Q: What does r2SCAN+rVV10 on rescaled PBEsol geometries give for the solute Co on the (0001) surface of Ru (P63/mmc) (unreconstructed, with the A step (close-packed, with a square microfacet), on the vicinal (01-19) surface with terraces 10.5 Å wide on average, between A and B steps in turn, one Co per 8.1 Å of step, with Co as an adatom on the terrace, in an hcp hollow) (remark: this functional magnetizes the slab; a lower electronic state may be missing)?
A: The Co site moment, m(Co) is 2.1 μ_B.